First-principles data

With DFT (r2SCAN), we obtain for CsNa2TaSe4 (I-42m, no. 121) (at the lattice parameters of CsNa2VSe4) a computed band-gap energy of 2.39 eV.

With PBEsol+DMFT, we obtain for Ag4Au5Mn (P2/m, no. 10) (remark: not the ground state) a computed band-gap energy of 0.00 eV.

Calculations on CoCuInSb (P2/m, no. 10) with WC yield a computed band-gap energy of 0.00 eV.

With hybrid DFT (HSE06), we obtain for Mg4Hg3S6Se (R3m, no. 160) a computed band-gap energy of 1.55 eV.

With HISS, we obtain for GdY2Zn6Al6 (Fmmm, no. 69) a computed band-gap energy of 0.00 eV.

With DFT (r2SCAN), we obtain for Ru3MoN2 (P3m1) (on the lattice of Ta3MoN2) a computed band-gap energy of 0.00 eV.

With hybrid DFT (HSE06), we obtain for Ge6Si5C3 (Cm, no. 8) (remark: doubtful) a computed band-gap energy of 0.25 eV.

Calculations on Rb2PbHfSe4 (P2/m, no. 10) with hybrid DFT (HSE06) yield a computed band-gap energy of 1.24 eV.

With HSE06+D3(BJ), we obtain for C22H10Cl4N2 (P-1, no. 2) (at 4 GPa) a computed band-gap energy of 1.96 eV.

Calculations on Ca2ZrO4 (I4/mmm, no. 139) (at the lattice parameters of Ca2MoO4) with hybrid DFT (HSE06) yield a computed band-gap energy of 5.23 eV.

With hybrid DFT (HSE06), we obtain for GaAl5P5As (P3m1, no. 156) (-2.4% biaxial strain parallel to (0001)) a computed band-gap energy of 1.63 eV.

With HSE06+D3(BJ), we obtain for TeAs2 (P-3m1) (+1.5% uniaxial strain along [1-100], other dimensions held) a computed band-gap energy of 0.00 eV.

With PBEsol+DMFT, we obtain for ZrMoNi2Ge4 (P4mm, no. 99) a computed band-gap energy of 0.00 eV.

With hybrid DFT (HSE06), we obtain for Ba2FeF6 (I4/mmm, no. 139) a computed band-gap energy of 3.82 eV.

Calculations on beta-MoSi2 (P6222) (-0.8% biaxial strain in the (10-10) plane) with M06-SX yield a computed band-gap energy of 0.73 eV.

Calculations on Cu3Au-type HfPt3 with DFT (r2SCAN) yield a computed band-gap energy of 0.00 eV.

With DFT (r2SCAN), we obtain for SnZnGe2O6 (R3, no. 146) (R3 configuration, 100% heteroatomic pairs) a computed band-gap energy of 0.00 eV.

Calculations on ZrNb4 (C2/m) with DFT (r2SCAN) yield a computed band-gap energy of 0.00 eV.

With HISS, we obtain for Hf4Pt3Au (Pm, no. 6) a computed band-gap energy of 0.00 eV.

Calculations on C5H8Cl8Ta2O5 (P2_1/c, no. 14) with HSE06+D3(BJ) yield a computed band-gap energy of 4.08 eV.

Calculations on Ti2MoWAg6Al6 (Fmmm, no. 69) (+2.4% uniaxial deformation along [010]) with DFT (LDA) yield a computed band-gap energy of 0.00 eV.

Calculations on ScZn4As2 (P4_2/mnm, no. 136) with hybrid DFT (HSE06) yield a computed band-gap energy of 0.00 eV.

With GW (G0W0 from r2SCAN), we obtain for CaAg2SnS4 (I-42m, no. 121) a computed band-gap energy of 2.20 eV.

Calculations on SrScPt2Ga2 (P-3m1) with hybrid DFT (HSE06) yield a computed band-gap energy of 0.00 eV.